Compound & Space group & Method & Number of electrons in occupied 3d states per Zn atom & Centre of gravity of the occupied Zn 3d states with respect to the Fermi energy [eV] & Number of electrons in occupied 3p states per Si atom & Centre of gravity of the occupied Si 3p states with respect to the Fermi energy [eV] \\
\hline
CaZn$_3$Si$_2$ & #12 & r2SCAN & 10 & -8.17 & 4.0 & -3.62 \\